First-principles data

When tetragonal Sn2GeSi (P-4m2) ((001) biaxial strain, ε = +2.4%) is calculated with PBEsol, the mean atomic volume is 29 A^3/atom.
We ran r²SCAN on tetragonal SnSi3 (P-4m2) and found that its mean atomic volume is 23 A^3/atom.